When Rb2OsO4 (I-42m) is calculated with r²SCAN, the calculated energy gap is 1.69 eV.
We ran optB88-vdW on ordered Sc0.4In0.4Ga0.2N (Immm) and found that its CBM effective mass is 0.14 m_e.
When a (11-20)-oriented ZrNbRuC surface (P-6m2) (thickness t = 4.7 Å) is calculated with EV93, the workfunction is 3.10 eV.
We ran HSE on a neutral Cl interstitial in Cs3CoCl5 (I4/mcm) (36-atom cell) and found that its calculated HOMO-LUMO energy gap ΔEHL is 1.460 eV, its total spin moment per cell is 13 μ_B and its maximum local spin moment is 3.028 μ_B.